Simulation summary

compound & space group & system & functional & remark & result \\
\hline
Fe3GaAl & R-3m & - & rVV10 & - & density of states within about 0.4 eV of the Fermi energy 0.757 states/eV per atom; spin polarisation near the Fermi level -14.91 %; largest atomic spin magnetic moment 1.775 Bohr magnetons \\
Ba2HfO4 & I4/mmm & - & DFT-r2SCAN & - & cell parameter a 4.153 Å; length of lattice vector c 13.47 Å \\
MgPd2Cu & - & slab model of the (110) surface, about 11 Å thick, with manganese in place of the outermost copper & DFT-HSE06 & - & net spin moment 0.5 μ_B/atom \\
VCoNi2Si5(100) slab & Imm2 & t_film = 5.7 Å & vdW-DF3-opt2 & - & theoretical bandgap energy 0.0 eV \\
ZrRuCoGa & F-43m & (110) surface, 6.5 Å film & DFT-HSE06 & doubtful & density of states within about 0.2 eV of the Fermi energy 0.448 states/eV per atom \\
Ge3Si & R3m & - & DFT (LDA) & - & theoretical maximum gap around the Fermi energy 0.397 eV; theoretical energy separation between the highest filled and lowest empty states 0.397 eV \\
Fe2Pt & Fd-3m & Pt-site Ir, site fraction 1/8 & r2SCAN+rVV10 & - & density of states within about 0.4 eV of the Fermi energy 0.479 states/eV per atom; spin polarisation near the Fermi level -47.64 %; largest atomic spin magnetic moment 2.863 Bohr magnetons \\
La3In2Ga & P-3m1 & (10-10) surface, 4.7 Å film & r2SCAN+SOC & doubtful: it includes the strain energy of another functional's geometry & surface formation energy 0.9 J/m^2 \\
MnAu3 & I4/mmm & - & PET-OMat-S (machine-learned potential) & - & lowest zone-centre optic mode frequency (negative when imaginary) 71.25 cm-1 \\
SrBi2HfSO5 & P1 & - & DFT-r2SCAN & doubtful: the cell and its end members may not have kept one structure & mixing energy relative to SrBi2HfO6 and SrBi2HfS6 in the R3 structure -21.32 meV per atom \\
VMo3Ga2C2 & P3m1 & neutral C on the Ga site (next to 6 Ga and 6 Mo), 32-atom supercell & HSEsol & - & density of states within about 0.4 eV of the Fermi energy 0.414 states/eV per atom \\
Pt4NiAu(101) slab & P4/mmm & t_film = 10.7 Å & DFT-HSE06 & - & work function 5.0 eV \\
La3PdGa3Ge2 & P-62m & - & DFT-PBEsol & - & C33 151.2 GPa; C44 65.37 GPa; Poisson's ratio (Voigt–Reuss–Hill average) 0.293 \\
SnSi2As4 & P-42m & Al substituting for Sn, 1 in 4 & DFT-PBEsol & - & substitution energy E_sub -0.2 eV \\
Nb2Co2In(100) slab & P4/mbm & t_film = 3.5 Å & vdW-DF & - & density of states within about 0.2 eV of the Fermi energy 1.783 states/eV per atom; spin polarisation near the Fermi level 1.36 %; largest atomic spin magnetic moment 1.208 Bohr magnetons \\
Sr2Ir2CuSi3 & Amm2 & - & DFT-HSE06 & - & density of states within about 0.2 eV of the Fermi energy 0.329 states/eV per atom \\
GaS & R-3m & Ga-site Co, site fraction 1/14 & HSE06+D3(BJ) & - & theoretical energy separation between the highest filled and lowest empty states 0.681 eV; total magnetic moment per cell 2 Bohr magnetons; largest atomic spin magnetic moment 2.296 Bohr magnetons \\
Cd4SnS4Se & R3m & (11-20) surface, 3.9 Å film & DFT (LDA) & doubtful: it includes the strain energy of another functional's geometry & surface formation energy 0.4 J/m^2 \\
Zr5Pb3As & P63/mcm & - & AM05 & - & density of states within about 0.4 eV of the Fermi energy 0.530 states/eV per atom \\
Hf5AgSn3 & P63/mcm & neutral Sn vacancy, 36-atom cell & DFT-r2SCAN & - & average outward displacement of the defect's nearest neighbors -0.364 Å; maximum host-atom displacement 1.910 Å \\
Sc8PTe3S3 & R-3m & neutral N interstitial, 30-atom supercell, referenced to the pure elements & OFR2 & doubtful: it includes the strain energy of another functional's geometry & energy of formation -1.8 eV \\
monoclinic Gd2O3 & - & - & DFT-r2SCAN & - & largest atomic spin magnetic moment 6.754 Bohr magnetons \\
Rh2MoO6(001) slab & P42/mnm & t_film = 4.5 Å & DFT-r2SCAN & - & work function 4.8 eV \\
Sc6MnAs2(10-10) slab & P-62m & t_film = 18.7 Å & HISS & - & theoretical bandgap energy 0.0 eV \\